HSE06 (relaxed in HSE06) predicts that substitutional F on the O site in amorphous Ga-Zn-O (Ga:Zn = 1:1) (fourfold O site in the pristine host, with Ga at 1.91 Å and Zn at 1.98, 2.00 and 2.02 Å) (remark: a learned potential made the glass; not checked against measurements; one site in one model) has an O-vacancy filling reaction energy vs. ½F2 (q_empty = 0, q_filled = +1, EF at CBM, favorable below zero) of -4.68 eV and an O-vacancy filling reaction energy vs. ½F2 (q_empty = +2, q_filled = +1, EF at CBM, favorable below zero) of -4.05 eV. DD-r2SCAN predicts that the Fe_Si defect in sinoite (disilicon dinitride oxide) (ground-state configuration in each charge state) (remark: the supercell may bias an open shell's anisotropy; not checked against measurements) has a lowest principal elastic dipole moment at charge 0 (positive sign: defect expands the lattice) of 5.2 eV, an intermediate eigenvalue of the elastic dipole tensor in charge state 0 (positive for lattice expansion) of 8.6 eV and a P1 in the 0 charge state (elastic dipole principal values ordered P1 ≥ P2 ≥ P3, positive for dilatation of the crystal) of 11.0 eV.